Relaxed structures from a DFT study of Te on O's site in ZnO (P63mc)

They can include metastable forms and reference structures, such as a clean host or a free molecule. Learned potentials proposed many of the starting structures, and made any amorphous part.

A periodic cell (O69TeZn70, charge +5, net moment 1 μB), relaxed in HSE06:
140
Lattice="0 11.2078 -5.2115 8.0885 -8.4059 -5.2115 -8.0885 -8.4059 -5.2115" pbc="T T T"
O 0.052 -9.327 -13.651
O 0.03 -3.731 -13.661
Zn -3.236 -1.889 -13.089
Zn -1.598 -4.654 -13.038
Zn 0.004 -1.859 -13.005
Zn -0.025 -7.52 -12.919
Zn 1.634 -4.595 -12.904
Zn 3.235 -1.823 -12.917
O 0.033 -13.029 -11.067
O -1.584 -10.288 -11.075
O -3.241 -7.392 -11.095
O -1.61 -4.668 -11.073
O -3.233 -1.857 -11.109
O 1.627 -10.271 -11.016
O -0.018 -7.498 -10.986
O 3.236 -7.479 -11.049
O 1.613 -4.673 -10.969
O -0.013 -1.847 -11.022
O -1.619 0.936 -11.007
O 1.64 0.897 -11.041
O 4.831 0.898 -11.041
O 3.236 -1.87 -10.908
Zn -3.209 -3.759 -10.45
Zn 3.235 1.887 -10.477
Zn -0.06 -14.819 -10.403
Zn -1.602 -12.137 -10.431
Zn 1.648 -12.126 -10.381
Zn 0.017 -9.358 -10.377
Zn 1.622 -6.564 -10.415
Zn -1.599 -6.51 -10.421
Zn 3.235 -3.773 -10.373
Zn -0.016 -3.73 -10.436
Zn -1.64 -0.951 -10.397
Zn 1.592 -0.939 -10.374
Zn 4.88 -0.938 -10.374
Zn 0.097 1.854 -10.444
Zn 6.374 1.855 -10.443
Zn -4.853 -1.305 -10.307
Zn -7.128 2.226 -10.03
Zn -2.577 2.225 -10.029
O -1.629 -12.129 -8.452
O -6.458 -3.707 -8.474
O -3.248 -3.708 -8.474
O -0.024 -3.747 -8.469
O 6.495 -3.747 -8.468
O -4.853 -0.906 -8.455
O -0.071 1.883 -8.476
O 3.235 1.92 -8.497
O 6.542 1.882 -8.476
O -1.648 4.675 -8.45
O 1.594 4.657 -8.472
O 4.876 4.657 -8.471
O 1.623 -12.153 -8.407
O -0.047 -9.361 -8.404
O 3.236 -9.351 -8.417
O 1.606 -6.583 -8.446
O 4.865 -6.583 -8.446
O -4.853 -6.534 -8.448
O -1.612 -6.527 -8.442
O 3.235 -3.791 -8.376
O -1.669 -0.921 -8.44
O -4.853 4.709 -8.358
O 1.59 -0.907 -8.293
O 4.881 -0.907 -8.293
O -6.491 1.909 -8.311
O -3.215 1.909 -8.311
Zn 3.236 -1.922 -8.042
O -3.528 -9.431 -7.923
Zn 1.559 -4.724 -7.884
Zn 4.911 -4.724 -7.884
Zn -0.108 -1.919 -7.883
Zn 6.579 -1.919 -7.883
Zn 1.607 1.077 -7.905
Zn 4.864 1.077 -7.905
Zn 1.618 6.517 -7.878
Zn 1.624 -10.282 -7.821
Zn 4.847 -10.282 -7.821
Zn 0.001 -7.483 -7.819
Zn 3.236 -7.476 -7.827
Zn -3.208 -7.267 -7.78
Zn -4.853 -4.612 -7.817
Zn -1.64 -4.634 -7.828
Zn -6.458 -1.871 -7.758
Zn -3.248 -1.871 -7.757
Zn -4.853 0.942 -7.791
Zn -0.02 3.751 -7.827
Zn 3.235 3.784 -7.84
Zn -1.622 6.546 -7.794
Zn -1.551 -10.347 -7.742
Zn -1.592 0.885 -7.707
Zn -3.251 3.811 -7.692
Te -4.852 -9.576 -6.536
O 1.52 -4.738 -5.9
O 4.951 -4.738 -5.9
O -1.651 -4.624 -5.856
O -0.034 -1.883 -5.864
Zn 1.543 -0.864 -5.939
Zn 4.929 -0.863 -5.939
O 1.623 1.014 -5.884
O -0.008 3.738 -5.861
O 3.235 3.775 -5.86
O 1.615 6.55 -5.898
O -6.443 -7.475 -5.803
O -3.264 -7.477 -5.803
O -0.068 -7.5 -5.836
O 3.235 -7.456 -5.849
O 6.538 -7.5 -5.836
O -4.853 -4.68 -5.846
O -3.244 -1.865 -5.805
O 3.236 -1.875 -5.812
O -1.599 0.908 -5.774
O -3.231 3.733 -5.758
O -1.604 6.559 -5.811
O 0.002 9.343 -5.796
Zn 3.235 -4.097 -5.458
Zn 1.584 -6.6 -5.229
Zn 4.887 -6.6 -5.229
Zn -1.558 -6.413 -5.192
Zn -3.266 -3.72 -5.169
Zn -0.016 -3.732 -5.22
Zn -1.634 -0.953 -5.166
Zn -4.853 -0.92 -5.177
Zn -3.239 1.842 -5.204
Zn -0.018 1.896 -5.209
Zn 3.235 1.924 -5.234
Zn 1.591 4.647 -5.239
Zn -1.602 4.676 -5.224
Zn 0.023 7.455 -5.185
Zn -4.853 -6.457 -5.082
Zn 3.237 -2.016 -3.921
O 3.236 -3.842 -3.432
O -3.241 -3.747 -3.196
O 0.011 -3.723 -3.241
O -1.57 -0.955 -3.192
O -0.006 1.879 -3.231
O 1.913 -1.026 -2.712
Zn -1.618 0.923 -2.607
Zn 1.591 1.138 -2.568
Zn 0.022 3.772 -2.616
Zn -0.067 -1.941 -2.53

A periodic cell (O69TeZn70, charge +6), relaxed in HSE06:
140
Lattice="0 11.2078 -5.2115 8.0885 -8.4059 -5.2115 -8.0885 -8.4059 -5.2115" pbc="T T T"
O 0.086 -9.276 -13.689
O -0.012 -3.717 -13.653
Zn 1.618 -4.609 -13.064
Zn -3.19 -1.88 -13.1
Zn -1.639 -4.658 -13.003
Zn 0.011 -1.833 -12.951
Zn 3.226 -1.832 -12.952
Zn -0.645 -7.665 -12.737
O 0.014 -13.037 -11.109
O -1.57 -10.228 -11.103
O -3.162 -7.467 -11.114
O -1.599 -4.683 -11.057
O 1.618 -4.712 -11.135
O -3.203 -1.849 -11.101
O -1.629 0.927 -11.06
O 4.865 0.927 -11.06
O 1.618 -10.302 -11.02
O -0.002 -7.504 -11.003
O 3.239 -7.504 -11.003
O 0.024 -1.879 -10.992
O 3.212 -1.878 -10.992
O 1.618 0.89 -10.998
O -4.997 1.023 -11.039
Zn -3.205 -3.731 -10.469
Zn -4.805 -1.061 -10.518
Zn 0.018 1.867 -10.452
Zn 3.218 1.867 -10.452
Zn 1.618 -12.172 -10.355
Zn -1.621 -12.072 -10.44
Zn 1.618 -6.529 -10.426
Zn 0.025 -3.763 -10.435
Zn 3.211 -3.763 -10.435
Zn -1.589 -0.934 -10.441
Zn 4.826 -0.934 -10.441
Zn -3.143 1.908 -10.427
Zn 6.379 1.908 -10.427
Zn -0.36 -14.681 -10.283
Zn 0.03 -9.375 -10.334
Zn -1.616 -6.496 -10.336
Zn 1.618 -0.944 -10.323
O -6.473 2.085 -8.997
Zn -6.469 0.268 -8.668
O -1.582 -12.141 -8.473
O -3.211 -9.343 -8.477
O -4.805 -6.558 -8.546
O 1.618 -6.542 -8.475
O -6.471 -3.82 -8.527
O -3.252 -3.753 -8.494
O -0.004 -3.763 -8.463
O 3.24 -3.763 -8.463
O 6.488 -3.752 -8.494
O -4.937 -0.872 -8.477
O -1.662 -0.93 -8.459
O 4.898 -0.93 -8.459
O -3.136 1.892 -8.491
O 0.041 1.905 -8.457
O 3.195 1.905 -8.457
O 6.372 1.892 -8.491
O -1.652 4.675 -8.507
O 1.618 4.693 -8.479
O 4.888 4.675 -8.506
O 1.618 -12.161 -8.416
O 0.02 -9.355 -8.401
O 3.216 -9.355 -8.401
O -1.611 -6.548 -8.406
O 4.848 -6.548 -8.406
O -4.84 4.689 -8.442
O 1.618 -0.927 -8.271
Zn -4.766 -10.327 -8.029
Zn -3.223 -7.483 -7.855
Zn -4.84 -4.725 -7.873
Zn -0.065 -1.925 -7.873
Zn 3.301 -1.925 -7.873
Zn -1.488 0.929 -7.868
Zn 4.724 0.929 -7.867
Zn -0.01 3.791 -7.894
Zn 3.246 3.791 -7.894
Zn -1.662 6.526 -7.889
Zn 1.618 6.527 -7.873
Zn -1.59 -10.286 -7.822
Zn 1.618 -10.303 -7.757
Zn 4.827 -10.286 -7.822
Zn 0.026 -7.478 -7.819
Zn 3.21 -7.478 -7.819
Zn -1.62 -4.678 -7.828
Zn 1.618 -4.688 -7.831
Zn 4.857 -4.678 -7.828
Zn -3.179 -1.965 -7.825
Zn 6.415 -1.964 -7.825
Zn 1.618 0.998 -7.835
Zn -3.213 3.747 -7.791
Zn -6.471 -2.145 -7.681
Zn -4.205 0.74 -7.523
O -3.283 -7.486 -5.875
O 6.52 -7.486 -5.875
O -1.663 -4.664 -5.854
O 1.618 -4.67 -5.857
O 4.899 -4.663 -5.854
O -4.867 -4.631 -5.898
O -3.283 -1.823 -5.891
O -1.691 0.939 -5.903
O -0.022 3.786 -5.912
O 3.258 3.786 -5.912
O -1.65 6.557 -5.89
O 1.618 6.573 -5.855
Te -6.471 -8.981 -5.767
O 0.004 -7.484 -5.849
O 3.233 -7.484 -5.849
O -0.051 -1.885 -5.837
O 3.287 -1.885 -5.837
Zn 1.618 -0.988 -5.785
O -3.253 3.723 -5.845
O 0.143 9.429 -5.829
O 1.618 0.943 -5.675
Zn -1.576 -6.535 -5.267
Zn 4.812 -6.535 -5.267
Zn -0.011 -3.785 -5.261
Zn 3.247 -3.785 -5.261
Zn -1.66 -0.908 -5.253
Zn 4.897 -0.907 -5.253
Zn -0.125 1.946 -5.343
Zn 3.361 1.946 -5.342
Zn 1.618 4.643 -5.296
Zn -1.648 4.675 -5.257
Zn -0.047 7.347 -5.307
Zn 1.618 -6.542 -5.243
Zn -3.232 -3.666 -5.229
Zn -4.493 -6.275 -5.072
Zn -4.882 -0.97 -5.122
Zn -3.236 1.911 -5.124
Zn 1.618 0.948 -3.437
O -0.006 -3.755 -3.255
O 3.243 -3.755 -3.254
O -3.27 -3.735 -3.262
O -1.641 -0.937 -3.266
O -0.048 1.848 -3.336
Zn -0.086 -1.922 -2.818
Zn -0.013 3.681 -2.662
O 1.618 -0.865 -2.644
Zn -1.629 0.922 -2.643

A periodic cell (O69TeZn70, charge +3, net moment 1 μB), relaxed in HSE06:
140
Lattice="0 11.2078 -5.2115 8.0885 -8.4059 -5.2115 -8.0885 -8.4059 -5.2115" pbc="T T T"
O 0.014 -9.325 -13.679
O 0.01 -3.71 -13.649
Zn -3.216 -1.88 -13.059
Zn 0.013 -7.473 -13.01
Zn -1.61 -4.683 -13.01
Zn 1.636 -4.661 -13.047
Zn 0.004 -1.823 -12.981
Zn 3.226 -1.764 -12.914
O -0.02 -12.937 -11.071
O 1.618 -10.252 -11.059
O -1.616 -10.208 -11.058
O -3.221 -7.474 -11.075
O 3.204 -7.467 -11.052
O -1.616 -4.696 -11.053
O 1.615 -4.674 -11.086
O -3.195 -1.93 -11.086
O -4.766 0.807 -11.106
O -1.623 0.945 -11.058
O -0.002 -7.46 -11.049
O 0.006 -1.871 -11.025
O 3.232 -1.847 -10.972
O 1.627 0.936 -10.984
O 4.863 0.973 -11.014
Zn -1.627 -0.934 -10.46
Zn 1.615 -12.078 -10.364
Zn -1.671 -12.04 -10.432
Zn 0.015 -9.323 -10.412
Zn -1.609 -6.545 -10.412
Zn 1.607 -6.522 -10.415
Zn -3.213 -3.766 -10.42
Zn 0.003 -3.753 -10.445
Zn 3.228 -3.747 -10.444
Zn -4.799 -1.055 -10.44
Zn 1.603 -0.938 -10.382
Zn 4.868 -0.909 -10.432
Zn -6.419 1.397 -10.362
Zn -3.24 1.837 -10.405
Zn -0.011 1.864 -10.423
Zn 3.24 1.864 -10.361
Zn 6.512 1.877 -10.439
Zn -0.322 -14.645 -10.297
O -1.609 -12.133 -8.457
O -3.262 -9.324 -8.451
O -0.024 -3.779 -8.472
O 3.233 -3.765 -8.47
O -6.462 -3.75 -8.452
O -4.866 -0.941 -8.471
O -1.649 -0.947 -8.489
O 4.881 -0.937 -8.464
O -6.457 1.877 -8.501
O 6.514 1.88 -8.469
O -1.652 4.671 -8.463
O 1.607 4.684 -8.491
O 4.896 4.659 -8.491
O 1.616 -12.115 -8.402
O -0.006 -9.34 -8.434
O 3.231 -9.343 -8.429
O -1.679 -6.552 -8.431
O 4.842 -6.554 -8.424
O 1.605 -6.545 -8.443
O -3.267 -3.774 -8.443
O 6.474 -3.723 -8.444
O 1.603 -0.961 -8.385
O -3.267 1.868 -8.45
O -0.033 1.878 -8.42
O 3.224 1.863 -8.299
O -4.796 4.729 -8.287
Zn -4.854 -10.324 -7.875
Zn -0.061 -1.916 -7.891
Zn 3.28 -1.903 -7.897
Zn -1.664 0.903 -7.864
Zn 1.547 0.901 -7.897
Zn 4.938 0.904 -7.885
Zn -0.004 3.777 -7.867
Zn 3.242 3.832 -7.902
Zn -1.622 -10.271 -7.825
Zn 1.613 -10.241 -7.766
Zn 4.856 -10.234 -7.786
Zn -3.184 -7.532 -7.751
Zn -0.007 -7.472 -7.841
Zn 3.216 -7.48 -7.808
O -5.142 -6.687 -7.835
Zn -1.63 -4.677 -7.814
Zn 1.614 -4.672 -7.843
Zn 4.856 -4.673 -7.842
Zn -6.478 -1.86 -7.816
Zn -3.251 -1.871 -7.837
Zn 6.494 -1.86 -7.817
Zn -4.849 0.908 -7.793
Zn -1.627 6.537 -7.823
Zn 1.616 6.546 -7.842
Zn -4.872 -4.564 -7.724
Zn -3.191 3.683 -7.732
Te -6.158 -7.331 -6.247
O 0.015 -7.489 -5.86
O 6.514 -7.455 -5.862
O 1.616 -4.668 -5.867
O 4.889 -4.687 -5.86
O -0.082 -1.924 -5.912
O 3.309 -1.925 -5.915
O -3.238 -1.785 -5.869
O -1.678 0.933 -5.886
O -0.01 3.818 -5.891
O 3.226 3.777 -5.88
O -1.642 6.537 -5.859
O 1.619 6.54 -5.862
O -0.008 9.287 -5.89
O -3.234 -7.453 -5.777
O 3.235 -7.5 -5.819
O -1.652 -4.683 -5.835
O -4.78 -4.513 -5.769
Zn 3.248 1.894 -5.84
O -3.226 3.714 -5.789
O 1.576 0.911 -5.729
Zn 1.617 -1.187 -5.459
Zn -0.183 1.996 -5.382
Zn 1.625 -6.53 -5.256
Zn 4.833 -6.548 -5.255
Zn -1.519 -6.534 -5.208
Zn -0.006 -3.776 -5.23
Zn 3.257 -3.787 -5.245
Zn -3.134 -3.569 -5.171
Zn -4.872 -0.916 -5.192
Zn -1.613 -0.906 -5.222
Zn 4.845 -0.926 -5.223
Zn -3.286 1.849 -5.181
Zn -1.645 4.701 -5.196
Zn 1.613 4.689 -5.217
Zn -0.028 7.405 -5.226
Zn -4.293 -6.114 -4.853
Zn 1.479 0.795 -3.711
O 1.619 -1.086 -3.445
O -0.013 -3.766 -3.262
O 3.25 -3.777 -3.272
O -0.046 1.906 -3.35
O -3.237 -3.708 -3.208
O -1.604 -0.926 -3.244
Zn -0.006 -1.903 -2.662
Zn -1.622 0.937 -2.635
Zn -0.006 3.758 -2.625

A periodic cell (O69TeZn70, charge +1, net moment 1 μB), relaxed in HSE06:
140
Lattice="0 11.2078 -5.2115 8.0885 -8.4059 -5.2115 -8.0885 -8.4059 -5.2115" pbc="T T T"
O -0.06 -9.197 -13.653
O 0.006 -3.736 -13.647
Zn -0.044 -7.344 -13.008
Zn 1.615 -4.658 -13.007
Zn -1.619 -4.631 -13.011
Zn -3.236 -1.853 -13.02
Zn 0.018 -1.866 -13.039
Zn 3.223 -1.869 -13.041
O -1.602 -10.276 -11.06
O -3.222 -7.469 -11.059
O 0 -1.867 -11.063
O 3.239 -1.867 -11.062
O -4.85 0.95 -11.062
O -1.627 0.914 -11.056
O 1.622 0.915 -11.086
O -0.03 -13.101 -11.03
O 1.62 -10.215 -10.988
O 0.003 -7.453 -11.036
O 3.232 -7.455 -11.038
O -1.616 -4.664 -11.041
O 1.614 -4.675 -11.04
O -3.255 -1.873 -11.046
O 4.865 0.92 -11.046
Zn 1.63 -12.14 -10.481
Zn 0.004 1.827 -10.469
Zn 3.234 1.833 -10.457
Zn 0.007 -14.985 -10.395
Zn -1.638 -12.121 -10.399
Zn -0.034 -9.309 -10.381
Zn -1.621 -6.527 -10.41
Zn 1.618 -6.53 -10.392
Zn -3.239 -3.736 -10.423
Zn 0.006 -3.728 -10.426
Zn 3.224 -3.728 -10.429
Zn -1.622 -0.952 -10.424
Zn 4.861 -0.951 -10.426
Zn -4.855 -0.913 -10.424
Zn 1.62 -0.941 -10.432
Zn -6.469 1.869 -10.429
Zn -3.227 1.861 -10.422
Zn 6.469 1.864 -10.419
Te -6.484 -3.725 -8.603
O 1.619 -12.149 -8.499
O -3.205 -9.397 -8.477
O -4.776 -6.66 -8.455
O -3.11 -3.743 -8.451
O 0.05 -3.719 -8.452
O 3.181 -3.718 -8.452
O 6.337 -3.742 -8.453
O -1.624 -0.947 -8.451
O 1.619 -0.925 -8.46
O 4.862 -0.942 -8.451
O -0.001 1.812 -8.494
O 3.237 1.826 -8.48
O -3.189 1.925 -8.452
O -1.65 4.71 -8.487
O 4.877 4.706 -8.475
O -1.609 -12.16 -8.44
O -0.003 -9.338 -8.416
O 3.243 -9.337 -8.415
O -1.589 -6.552 -8.429
O 4.829 -6.553 -8.429
O 1.619 -6.541 -8.413
O -4.782 -0.789 -8.448
O -6.47 1.893 -8.447
O 6.428 1.926 -8.45
O -4.861 4.664 -8.426
O 1.614 4.67 -8.323
Zn -0.111 3.664 -7.98
Zn 1.622 6.657 -7.952
Zn 3.332 3.676 -7.949
Zn -4.846 -10.252 -7.825
Zn -1.604 -10.306 -7.812
Zn 1.621 -10.295 -7.85
Zn 4.841 -10.307 -7.802
Zn -3.16 -7.572 -7.823
Zn 0.02 -7.481 -7.779
Zn 3.217 -7.482 -7.778
Zn -1.512 -4.68 -7.826
Zn 1.615 -4.678 -7.788
Zn 4.736 -4.681 -7.825
Zn -3.248 -1.873 -7.823
Zn 0.006 -1.853 -7.836
Zn 3.233 -1.851 -7.837
Zn 6.488 -1.869 -7.827
Zn -1.625 0.91 -7.826
Zn 1.618 0.927 -7.821
Zn 4.861 0.916 -7.825
Zn -4.805 1.064 -7.799
Zn -3.232 3.772 -7.797
Zn -1.608 6.55 -7.804
Zn -4.466 -4.904 -7.682
Zn -6.462 -1.38 -7.679
O -0.082 3.685 -5.986
Zn 1.586 4.666 -6.031
O 1.62 6.608 -5.95
O -6.469 -7.468 -5.851
O -3.231 -7.484 -5.854
O 6.471 -7.476 -5.852
O -1.611 -4.661 -5.856
O 4.857 -4.664 -5.855
O 0.007 -1.852 -5.86
O 3.234 -1.851 -5.86
O 3.276 3.71 -5.941
O 0.01 -7.474 -5.791
O 3.229 -7.473 -5.79
O -4.802 -4.706 -5.776
O 1.622 -4.68 -5.798
O -3.248 -1.874 -5.845
O -1.636 0.926 -5.85
O 1.619 0.953 -5.843
O -3.245 3.739 -5.828
O -1.592 6.532 -5.829
O 0 9.355 -5.848
Zn -4.85 -6.588 -5.175
Zn -1.636 -6.524 -5.247
Zn 1.619 -6.539 -5.167
Zn 4.871 -6.525 -5.237
Zn -3.2 -3.718 -5.174
Zn -0.007 -3.71 -5.243
Zn 3.251 -3.709 -5.243
Zn -4.813 -0.904 -5.168
Zn -1.619 -0.941 -5.237
Zn 1.62 -0.921 -5.22
Zn 4.858 -0.935 -5.24
Zn -3.232 1.875 -5.201
Zn -0.014 1.859 -5.232
Zn 3.245 1.863 -5.218
Zn -1.617 4.664 -5.218
Zn 0.008 7.491 -5.206
O -0.028 -3.707 -3.27
O 3.271 -3.706 -3.271
O -1.645 -0.999 -3.262
O -0.078 1.73 -3.253
O -3.237 -3.752 -3.214
O 1.62 -0.938 -3.245
Zn -0.001 -1.849 -2.611
Zn -1.697 0.822 -2.609
Zn 1.622 0.935 -2.618
Zn -0.43 3.467 -2.495

A periodic cell (O69TeZn70), relaxed in HSE06:
140
Lattice="0 11.2078 -5.2115 8.0885 -8.4059 -5.2115 -8.0885 -8.4059 -5.2115" pbc="T T T"
O -0.001 -9.313 -13.652
O -0.001 -3.75 -13.713
Zn -1.608 -4.668 -13.052
Zn 1.605 -4.668 -13.051
Zn -0.001 -1.896 -13.081
Zn -0.001 -7.461 -12.995
Zn -3.236 -1.899 -13.009
Zn 3.233 -1.9 -13.009
O -1.622 -4.665 -11.065
O 1.62 -4.665 -11.065
O -0.001 -1.888 -11.101
O -4.85 0.915 -11.059
O 4.847 0.915 -11.059
O -1.624 -10.25 -11.031
O 1.622 -10.25 -11.032
O -3.24 -7.462 -11.033
O -0.001 -7.475 -11.028
O 3.238 -7.462 -11.033
O -3.25 -1.89 -11.043
O 3.247 -1.891 -11.043
O -1.618 0.927 -11.026
O 1.615 0.927 -11.025
O -0.001 -12.99 -10.923
Zn -0.002 -14.948 -10.514
Zn -1.614 -0.972 -10.472
Zn 1.612 -0.972 -10.472
Zn -3.253 1.881 -10.458
Zn 3.25 1.88 -10.458
Zn -1.668 -12.109 -10.373
Zn 1.665 -12.109 -10.373
Zn -0.001 -9.336 -10.398
Zn -1.619 -6.526 -10.434
Zn 1.617 -6.526 -10.434
Zn -3.252 -3.761 -10.422
Zn 3.25 -3.761 -10.422
Zn -0.001 -3.74 -10.438
Zn -4.85 -0.946 -10.411
Zn 4.847 -0.947 -10.411
Zn -6.468 1.81 -10.37
Zn 6.466 1.809 -10.369
Zn -0.001 1.869 -10.423
O -1.573 -6.516 -8.458
O 1.569 -6.516 -8.458
O -0.001 -3.725 -8.464
O -1.616 -0.983 -8.502
O 1.614 -0.983 -8.502
O -3.257 1.908 -8.492
O 3.255 1.908 -8.492
O -1.648 4.701 -8.495
O 1.645 4.701 -8.496
O -1.635 -12.144 -8.406
O 1.632 -12.144 -8.405
O -3.214 -9.355 -8.433
O 3.211 -9.356 -8.433
O -0.002 -9.344 -8.42
O 4.724 -6.55 -8.445
O -4.728 -6.549 -8.446
O -3.249 -3.746 -8.446
O 3.247 -3.746 -8.446
O -6.412 -3.589 -8.436
O 6.41 -3.588 -8.436
O -4.807 -0.877 -8.441
O 4.804 -0.878 -8.441
O -6.472 1.853 -8.406
O -0.001 1.87 -8.42
O 6.469 1.852 -8.405
O -4.843 4.653 -8.412
O 4.84 4.654 -8.411
Zn -1.683 0.887 -7.977
Zn 1.68 0.887 -7.978
Zn -0.001 3.815 -7.966
Zn -4.787 -10.371 -7.819
Zn 4.784 -10.372 -7.819
Zn -1.606 -10.284 -7.793
Zn 1.602 -10.284 -7.793
Zn -3.135 -7.482 -7.83
Zn -0.002 -7.474 -7.811
Zn 3.13 -7.482 -7.83
Zn -4.881 -4.681 -7.825
Zn -1.616 -4.65 -7.839
Zn 1.614 -4.65 -7.839
Zn 4.88 -4.681 -7.826
Zn -3.232 -1.883 -7.823
Zn -0.001 -1.867 -7.818
Zn 3.229 -1.883 -7.823
Zn -6.426 -1.744 -7.796
Zn 6.423 -1.744 -7.795
Zn -4.829 0.973 -7.79
Zn 4.826 0.972 -7.789
Zn -3.213 3.743 -7.797
Zn 3.21 3.743 -7.797
Zn -1.615 6.549 -7.816
Zn 1.612 6.55 -7.816
Zn -6.107 -7.694 -7.651
Zn 6.102 -7.696 -7.648
O -1.696 0.884 -6.016
O 1.695 0.883 -6.017
O -0.001 3.835 -6.006
O -3.225 -7.465 -5.86
O 3.222 -7.465 -5.859
O -1.609 -4.648 -5.862
O 1.606 -4.648 -5.862
O -0.002 -7.473 -5.829
O -4.858 -4.674 -5.841
O 4.856 -4.674 -5.841
O -3.243 -1.871 -5.846
O 3.241 -1.871 -5.846
O -0.002 -1.844 -5.84
Zn 0 1.87 -5.826
O -3.204 3.726 -5.822
O 3.203 3.727 -5.822
O -1.622 6.549 -5.841
O 1.62 6.55 -5.841
O -0.001 9.339 -5.839
O -6.402 -7.52 -5.724
O 6.398 -7.521 -5.721
Zn -4.81 -6.519 -5.163
Zn -1.624 -6.51 -5.249
Zn 1.62 -6.51 -5.249
Zn 4.807 -6.518 -5.162
Zn -3.232 -3.736 -5.234
Zn -0.001 -3.711 -5.212
Zn 3.229 -3.736 -5.234
Zn -4.838 -0.92 -5.203
Zn -1.626 -0.911 -5.217
Zn 1.623 -0.912 -5.218
Zn 4.836 -0.92 -5.203
Zn -3.2 1.853 -5.205
Zn 3.199 1.853 -5.206
Zn -1.588 4.673 -5.201
Zn 1.586 4.674 -5.201
Zn -0.001 7.467 -5.214
O -3.257 -3.795 -3.258
O 3.254 -3.794 -3.259
Te -0.005 1.884 -3.329
O -0.001 -3.731 -3.236
O -1.7 -1.055 -3.24
O 1.696 -1.054 -3.241
Zn -0.001 -1.848 -2.613
Zn -0.001 4.186 -2.428
